First-principles data

aqueous scission of the Si-Si bond in SiH-Si by OH⁻ together with N(CH3)4⁺ at the corner of a 10-atom silicon cage terminated with H, a cluster model of Si (111), microsolvated by 3 additional H2O, c(preassociated etchant) = 1 mol/L, associative path | ωB97M-V/SMD//B3LYP-D4 (remark: this method missed its lab check) | in vacuo electronic energy contribution to the free energy of activation at 25 °C -74.2 kJ/mol | continuum solvation term of the activation Gibbs energy ΔG‡ at 25 °C 58.5 kJ/mol | vibrational zero-point term in the activation Gibbs energy at T = 25 °C 7.3 kJ/mol | thermal enthalpy contribution to the Gibbs free energy of activation at 25 °C -0.4 kJ/mol | entropic contribution (−TΔS‡) to the Gibbs free energy of activation at 25 °C 58.7 kJ/mol
amorphous InZnO_x (In/Zn = 1/5), O atom (bonded to 4 Zn; 3.84 Å from the defect) at interstitial H (charge -1; as a hydroxyl; nearest metals Zn at 2.5 Å, Zn at 2.5 Å, Zn at 2.6 Å, Zn at 2.7 Å and In at 2.9 Å) | r²SCAN (remark: such values missed their lab check; a learned potential made the glass; it may ionize in a larger cell; metals trap two of the electrons, and in HSE06 such forms are almost never as stable as charge +1; includes a lasting rearrangement of the glass) | NQCC C_Q for ¹⁷O 2.98 MHz | quadrupole asymmetry parameter η 0.52
tantalum trialuminide (I4/mmm), D022 structure, shear on the (110) plane in the [1-10] direction, remaining stresses relaxed to zero | r²SCAN (remark: not checked against measurements; approximate; only a few wavevectors were tested) | ideal strength (true stress, limited by phonon instability) 11.1 GPa | γ_eng at first instability 16.4 %
HfCl3⁻ formation by dissociative electron attachment to gas-phase HfCl3(hmds), with neutral hmds as co-fragment, hmds: bis(trimethylsilyl)amido | PBE0-D3(BJ)//ωB97X-D3(BJ) (remark: not checked against measurements) | 0 K thermochemical threshold energy 3.74 eV
amorphous InGaO_x (In/Ga = 2/1), O atom (bonded to 3 In and 1 Ga; 3.09 Å from the defect) (the lower in shift of 2 such) at an O vacancy holding one H (charge +1; as H on metal; the missing O was bonded to 2 In and 1 Ga; nearest metals Ga at 1.9 Å, In at 2.1 Å, In at 2.7 Å, In at 3.3 Å and In at 3.5 Å) | r²SCAN (remark: not checked against measurements; a learned potential made the glass; without the cell's charged background, about 0.2 eV higher per unit of positive charge; with the core hole its sign may differ) | initial-state ΔBE(O 1s) vs. the O mean in the defect-free film 0.18 eV | defect-induced initial-state shift in the O 1s binding energy of the same atom 0.04 eV
a-In–Ga–Zn–O with cation ratio In:Ga:Zn = 2:1:3, 10 non-hydroxyl O atoms (those within 4 Å of the defect) at interstitial H (charge -1; as a hydroxyl; nearest metals Zn at 2.1 Å, Zn at 2.3 Å, Zn at 2.4 Å, In at 2.5 Å and In at 2.7 Å) | r²SCAN (remark: not checked against measurements; a learned potential made the glass; the structure isn't a minimum in HSE06; metals trap two of the electrons, and in HSE06 such forms are almost never as stable as charge +1; includes a lasting rearrangement of the glass; without the cell's charged background, about 0.2 eV higher per unit of positive charge) | mean initial-state ΔEB(O 1s) relative to the same atoms with no defect -0.04 eV
hexagonal lanthanum(III) oxide (P-3m1), pair made of strontium incorporated on the lanthanum sublattice and silicon incorporated on the lanthanum sublattice, q = 0 | r²SCAN (remark: such values missed their lab check, which had only other elements) | initial-state La 3d BE shift vs. the perfect crystal (avg. of 2 atoms, 3.3 Å from defect center) 0.07 eV | defect-induced change in the 3d binding energy of one lanthanum atom 3.6 Å from the center of the defect (initial-state model, relative to the perfect crystal) 0.21 eV | initial-state La 3d BE shift vs. the perfect crystal (avg. of 2 atoms, 5.0 Å from defect center) -0.01 eV
zircon (ZrSiO4), pair made of nitrogen incorporated on the oxygen sublattice and aluminum incorporated on the silicon sublattice, C1 geometry, q = +3 | RPBE at r2SCAN's lattice | N-O bond distance at the defect site 1.174 angstrom
reactant complex of the gas-phase abstraction NbH3Cp2 + CH3 → NbH2Cp2 + CH4, S = 1/2 | r2SCAN-D4//ωB97X-D3(BJ) (remark: not checked against measurements) | enthalpy relative to the separated reactants at 298 K -4.6 kJ/mol
2H-MoSe2:Br (P63/mmc, [Br] = 3.2×10²⁰ cm⁻³, 1% of Se sites), periodically doped bulk layered solid, neutral dopants, cell held at the pristine r2SCAN+rVV10 size and shape, no spin-orbit interaction | r2SCAN on r2SCAN+rVV10 geometries (remark: not checked against measurements; the mass is rough, as the band is strongly mixed) | ratio of doped to pristine band group velocity at the Fermi level, with supercell folding corrected for 1.02
monoclinic ZrO2 (P21/c), Ca on Zr's site next to N on O's site, charge +2, spin 1/2, on the O site with 3 Zr at a mean 2.09 Å, about C1 symmetry, nucleus: O with 1 N at 1.33 Å, 2 Zr at 2.22 to 2.49 Å and 1 Ca at 2.30 Å, 1.33 Å from the atom with the most spin | PBEsol on HSE06 geometries | Fermi contact hyperfine coupling a_iso of ¹⁷O -7.84 MHz | anisotropic ¹⁷O hyperfine coupling constant b (A∥ = a + 2b) -32.0 MHz | CQ(¹⁷O) -10.9 MHz | site spin magnetisation (Voronoi-cell integration) 0.186 electrons
bare, unpassivated NiSi(010) (space group No. 62, Pnma setting, b shortest), Si atom (bonded to 2 H and 2 N, and to 2 Ni of the surface) of intact adsorbed SiH2(NEt2)2, adsorption density 0.44 nm⁻² | PBEsol ΔSCF on r2SCAN+rVV10 geometries (remark: its lab check passed, but had no case like this; the thin slab distorts; the surface is metastable, as it has a lower form) | EB(Si 2p3/2) (EF = 0, calibrated to one experimental line) 101.03 eV | Si 2p3/2 binding energy shift relative to the substrate peak 1.27 eV
the reaction cyclo[CCHCH2CHCHCHCHCH]* → cyclo[CCCH2CHCHCHCHCH]* + H* on θ-CuAl2(101) | non-spin-polarized r2SCAN+rVV10//rev-vdW-DF2 (remark: the same calculation in rev-vdW-DF2 missed its lab check; these minima needn't be the lowest) | ETS − E_min, with min the local minimum just before the transition state 1.121 eV | barrier of the reverse reaction from the nearest minimum on the product side of the transition state 0.567 eV
reaction Rh(C2H4)2(acac)* → Rh(C2H4)(acac)* + C2H4* on Rh(111) precovered with 1.3 acac per nm², 1.57 nm² cell, acac: acetylacetonate | rev-vdW-DF2 (remark: this method missed its lab check on clean surfaces' barriers; DFT didn't follow the whole path; the clean surface's value is doubtful; it binds differently on the clean surface) | transition-state destabilization relative to the clean surface, both energies referenced to the gas (positive = less stable) 0.35 eV
Mg-Si co-doped wurtzite AlN with 16.7% Mg and 16.7% Si on the cation sites, (0001) film under +1% biaxial strain, one quasirandom Al32Mg8Si8N48 supercell, lowest of the unconstrained polarization-reversal paths found, 48 f.u. reversed | r2SCAN+rVV10 (remark: not checked against measurements) | polarization reversal barrier 88.8 meV per formula unit
TiSi2O6 in non-crystalline form, one N2 molecule, at the minimum-energy site of one simulation cell, centre 3.01 Å from the closest atom of the guest-free glass, closest contact N···O = 2.95 Å | rev-vdW-DF2 on r2SCAN+rVV10 geometries (remark: not checked against measurements; a learned potential made the glass) | energy of solution from the gas phase (negative if energetically favourable) -0.23 eV
polar orthorhombic (Pca21) ZrO2 with Nd on 6.25% of the cation sites and compensating vacancies on 1.56% of the O sites, film orientation (111), +2% biaxial strain, Zr30Nd2O63 simulation cell, one quasi-random structure | LDA (remark: not checked against measurements) | εr^S (static, mean) 29.0 | out-of-plane static dielectric constant at fixed strain 28.3 | mean electronic dielectric constant 5.43 | clamped static relative permittivity along a (long axis) 23.0 | εb at fixed strain (static) 30.0 | static dielectric tensor component ε33 at fixed strain, with 3 along the polar axis c 34.0
SiO2 on Si0.5Ge0.5(001) strained to Si, Si dangling bond (backed by two Si and one Ge, a model of the Pb1 centre) near the interface, 1.0 Å into the Si0.5Ge0.5 from interface 1, total charge 0, reaction: Si• + HF → Si-F + H | r2SCAN+rVV10 (remark: one path at one site in one model; the released atom ends up bonded, not free; not checked against measurements) | reaction energy 0.18 eV
α-cristobalite SiO2(101) surface with 4.9 single silanol groups/nm², reaction Zn-O-H* + TiCl4 → Zn-O-TiCl3* + HCl (next cycle's ligand exchange; following O-H* + ZnMe2 → O-ZnMe* + CH4 and then O-ZnMe* + H2O → O-Zn(OH)* + CH4; the grafted Zn is bonded to one O and one OH of the surface), 1.63 nm² supercell | r2SCAN+rVV10 (remark: other bonds change too) | surface-normal dipole of the simulation cell at the TS minus that of the surface before reaction (positive outwards) -0.50 e Å
a-SiC:H with 42 at.% H (modeled as Si40C44H60), reaction Si-H + HBr → Si-Br + H2 of one molecule with one Si-H bond, at one 1.48 Å bond picked as typical, with the attacked Si bonded to 1 H, 1 C and 2 Si, and the leaving H to 1 Si, in the product | r2SCAN+rVV10 (remark: the glass is a bond-switching model) | Bader charge on the attacked Si atom 0.86 e | Bader charge q of the Br from the incoming molecule -0.67 e
reaction Al(dmap)Cl2* → Al(dmap)Cl* + Cl* on Al-terminated Ni2Al3(10-11), dmap: 1-dimethylamino-2-propoxide | harmonic transition-state theory on optB88-vdW//rev-vdW-DF2 (remark: the same calculation in rev-vdW-DF2 missed its lab check on barriers) | lg(k_fwd/s⁻¹) at 200 °C 11.8 | lg(k_fwd/s⁻¹) at 300 °C 12.0 | lg(k_fwd/s⁻¹) at 400 °C 12.1 | log10(k_rev/s⁻¹) at 300 °C, per site at unit coverages 8.1 | log10 of the reaction probability per incident gas molecule at 300 °C 0.0
a-In–Ga–Zn–O with cation ratio In:Ga:Zn = 1:2:1, O atom (bonded to 2 In and 1 Ga; 3.83 Å from the defect) at an O vacancy holding one H (charge +1; as H on metal; the missing O was bonded to 1 In and 2 Ga; nearest metals Ga at 1.9 Å, In at 2.1 Å, Ga at 2.4 Å, Zn at 2.8 Å and In at 3.6 Å) | r²SCAN (remark: such values missed their lab check; a learned potential made the glass) | NQCC C_Q for ¹⁷O 5.04 MHz | quadrupole asymmetry parameter η 0.33
HfSiO4 (I41/amd), Ge on Hf's site, net spin 1 μB at charge -1 and 0 μB at charge -2 | r2SCAN + one-dimensional multiphonon theory with HSE06 coupling (remark: one charge is never the lowest (negative U); the repulsion is overstated; such values missed their lab check badly, and real capture can be far faster) | electron capture cross section by direct multiphonon emission at 300 K for the defect in charge state -1 1.5e-23 cm²
amorphous InGaZnO4 with a low mass density of 5.24 g cm⁻³, In atom (neighbours O at 2.08, 2.08, 2.17, 2.21, 2.22 and 2.48 Å; nearest metal Ga at 3.02 Å; 3.45 Å from the defect) at an O vacancy holding one H (charge 0; as H on metal; the missing O was bonded to 2 In and 1 Ga; nearest metals Ga at 2.0 Å, In at 2.3 Å, In at 2.9 Å, Ga at 3.0 Å and In at 3.5 Å) | r²SCAN (remark: not checked against measurements; a learned potential made the glass; it may ionize in a larger cell; this method's Ga and In couplings were 30 to 70% too small in two measured radicals; the isotropic part lacks core polarization; this form is never the stable one in HSE06) | ¹¹⁵In Fermi contact hyperfine coupling 219 MHz | principal ¹¹⁵In hyperfine coupling constant of least magnitude 216 MHz | A_mid(¹¹⁵In) (hyperfine principal value of intermediate magnitude) 216 MHz | largest-magnitude principal value of the ¹¹⁵In hyperfine tensor 223 MHz